First-principles data

Q: What does DFT (r2SCAN) give for Co on the Y site in YAG (YAG) (Ia-3d, #230)?
A: The Bader charge of the Co atom in charge state 0 is 1.65 e, the Bader charge of the Co atom in charge state -1 is 1.36 e and the Bader charge of the Co atom in charge state -2 is 0.80 e.